Simulation summary

formula	space group	system	functional	remark	result	experiment
hexagonal InN	-	(11-20)-oriented surface, film 7.1 angstroms in thickness	HSE	-	CBM depth below vacuum 4.6 eV	InN (P63mc): electron affinity = 5.7 eV
Pt$_{5}$NiGe$_{3}$Si	Amm2	(010)-oriented surface, film 6.9 angstroms in thickness	r²SCAN	-	workfunction 4.9 eV	-
Zr2CN	R-3m	S substituting for N, 1 in 7	DFT-LDA	doubtful: it includes the strain energy of another functional's geometry	energy of substitution 1.9 eV	-
SnSiGe$_{2}$	R3m	boron-for-silicon substitution (B$_{Si}$) (site 2 of 2), 1 out of 8	r²SCAN	-	DOS within ~0.4 eV of E$_{F}$ 0.086 states/eV per atom	-
B6P	R-3m	neutral P vacancy, 28-atom cell	r²SCAN	doubtful	theoretical largest spacing between adjacent energy levels near the Fermi level 0.390 eV	undoped B6P (boron carbide type, R-3m): band gap = 3.3 eV (300 K, indirect, E perpendicular to c, optical absorption)
Tl$_{2}$BiSbSe$_{4}$	C2/m	(010)-oriented surface, film 10.5 angstroms in thickness	GGA-PBEsol	-	workfunction 4.4 eV	-
HfWO$_{5}$	Pmm2	nitrogen-for-oxygen substitution (N$_{O}$) (site 3 of 6), 5% N substitution	HSE	-	theoretical largest spacing between adjacent energy levels near the Fermi level 0.896 eV; theoretical HOMO-LUMO gap 0.000 eV; net magnetic moment of the simulation cell (spin only) 1 μB; max. atomic spin moment m$_{s}$ 0.195 μB	-
InGaAlP3	Imm2	(010) surface, 6.0 Å film	SevenNet-l3i5 (machine-learned potential)	-	surface formation energy 0.8 J m⁻²	-
SnO	Pnma	ultrathin sheet, 2L	rVV10	-	cleavage energy 0.4 J m⁻²	-
wurtzite AlSb	P6$_{3}$mc	(11-20)-oriented surface, film 6.6 angstroms in thickness	PBE+D3(BJ)	-	CBM depth below vacuum 4.4 eV	AlSb (zincblende, F-43m): electron affinity = 3.53 eV (single crystal)
AlAs	-	slab cut parallel to the (10-10) plane, thickness ≈ 14 Å, P substituted for the outermost As	HSE	-	CBM depth below vacuum 3.7 eV	-
NiSi	Pmmn	neutral vacancy on the silicon sublattice (V$_{Si}$), 32-site supercell	r²SCAN+rVV10	-	DOS within ~0.4 eV of E$_{F}$ 0.209 states/eV per atom	-
CuPt-ordered InGaAs$_{2}$	R3m	(11-20)-oriented surface, film 8.4 angstroms in thickness	HSEsol	-	CBM depth below vacuum 3.9 eV	-
NiAs-type NiTe	P6$_{3}$/mmc	(10-10)-oriented surface, film 10.3 angstroms in thickness	DFT-LDA	-	workfunction 4.8 eV	-
MnCoSn$_{2}$	Fm-3m	(110)-oriented surface, film 8.9 angstroms in thickness	GGA-PBEsol	not the ground state	workfunction 4.3 eV	-
RhCu$_{3}$Al$_{8}$	C2	neutral vacancy on the copper sublattice (V$_{Cu}$) (next to 8 Al and 2 Cu), supercell size: 36 atoms, reference: pure elements	DFT-LDA	doubtful: it includes the strain energy of another functional's geometry	energy of formation 1.3 eV	-
PbSb$_{2}$Te$_{4}$	R-3m	ultrathin sheet, 1-layer	DFT-LDA	-	VBM depth below vacuum 5.3 eV	-
Y$_{2}$TaNbO$_{8}$	C2	lanthanum-for-yttrium substitution (La$_{Y}$) (site 2 of 2), 1 out of 4	r²SCAN	-	theoretical largest spacing between adjacent energy levels near the Fermi level 4.157 eV; theoretical HOMO-LUMO gap 4.157 eV	-
monoclinic HfO2	P21/c	(001) surface, 5.2 Å film	HSE06@PBE	-	VBM depth below vacuum 8.3 eV	-
Sc$_{4}$Al$_{3}$Cu	Im-3m	-	GGA-PBE	-	V/N 19 A^3/atom	-
CdMgSSe	R3m	(11-20)-oriented surface, film 8.4 angstroms in thickness	GGA-PBE	-	CBM depth below vacuum 4.0 eV	-
Ga$_{6}$AsSb$_{5}$	Pmm2	mercury-for-gallium substitution (Hg$_{Ga}$) (site 1 of 4), 1 out of 12	DFT-LDA	doubtful: it includes the strain energy of another functional's geometry	energy of substitution 0.7 eV	-
Ga$_{4}$AlAs$_{5}$	R3m	neutral vacancy on the arsenic sublattice (V$_{As}$) (site 4 of 5), 40-site supercell	GGA-PBEsol	-	avg. 1NN radial relaxation around the defect (+ outward, − inward) -0.234 angstrom; largest displacement of a host atom 0.604 angstrom	-
Nb2AsP	P1	Mo substituting for Nb (site 2 of 4), 1 in 12	r²SCAN	-	unit-cell parameter a 3.382 angstrom; lattice parameter b 6.251 angstrom; unit cell dimension c 6.801 angstrom; mean dopant-site bond length (CN = 6) 2.551 angstrom; relative variation of the volume per atom -0.872 %	-